Simulation summary

formula	space group	theory	result
Ba2CuZrS5	#36	r2SCAN+rVV10	states at the Fermi level per eV per atom of its element (Ba 5d) 0.049; states at the Fermi level per eV per atom of its element (Cu 3d) 0.98; states at the Fermi level per eV per atom of its element (Zr 4d) 0.092; states at the Fermi level per eV per atom of its element (S 3p) 0.46
Ti4ZnPN2	#187	r²SCAN	states at the Fermi level per eV per atom of its element (Ti 3d) 0.64; states at the Fermi level per eV per atom of its element (Zn 3d) 0.020; states at the Fermi level per eV per atom of its element (P 3p) 0.084; states at the Fermi level per eV per atom of its element (N 2p) 0.041
MgNiRh4In2	#123	r²SCAN	states at the Fermi level per eV per atom of its element (Ni 3d) 0.76; states at the Fermi level per eV per atom of its element (Rh 4d) 0.30; states at the Fermi level per eV per atom of its element (In 5s) 0.027; states at the Fermi level per eV per atom of its element (In 5p) 0.11
Hg2InBi5	#8	r2SCAN+rVV10	states at the Fermi level per eV per atom of its element (Hg 5d) 0.018; states at the Fermi level per eV per atom of its element (In 5s) 0.093; states at the Fermi level per eV per atom of its element (In 5p) 0.29; states at the Fermi level per eV per atom of its element (Bi 6s) 0.028; states at the Fermi level per eV per atom of its element (Bi 6p) 0.41
La3Ni2In3	#12	r²SCAN	states at the Fermi level per eV per atom of its element (La 5d) 0.74; states at the Fermi level per eV per atom of its element (La 4f) 0.068; states at the Fermi level per eV per atom of its element (Ni 3d) 0.44; states at the Fermi level per eV per atom of its element (In 5s) 0.028; states at the Fermi level per eV per atom of its element (In 5p) 0.35
ErPtZn	#62	r²SCAN	states at the Fermi level per eV per atom of its element (Er 5d) 0.62; states at the Fermi level per eV per atom of its element (Pt 5d) 0.14; states at the Fermi level per eV per atom of its element (Zn 3d) 0.007
Ni3AuGe6	#166	r²SCAN	states at the Fermi level per eV per atom of its element (Ni 3d) 0.38; states at the Fermi level per eV per atom of its element (Au 5d) 0.10; states at the Fermi level per eV per atom of its element (Ge 4s) 0.085; states at the Fermi level per eV per atom of its element (Ge 4p) 0.21
CaSnSe2F	#129	r2SCAN+rVV10	states at the Fermi level per eV per atom of its element (Ca 3d) 0.007; states at the Fermi level per eV per atom of its element (Sn 5s) 0.15; states at the Fermi level per eV per atom of its element (Sn 5p) 0.12; states at the Fermi level per eV per atom of its element (Se 4p) 0.14; states at the Fermi level per eV per atom of its element (F 2p) 0.002